Calculated properties

Within r2SCAN, SrAl2Si2 [No. 164] (+3% equibiaxial strain in (0001)) is found to have a density of states within about 0.2 eV of the Fermi level of 0.115 states/eV per atom. MgInB2C2 [No. 25] was studied in LDA, where its density of states within about 0.2 eV of the Fermi level equals 0.178 states/eV per atom.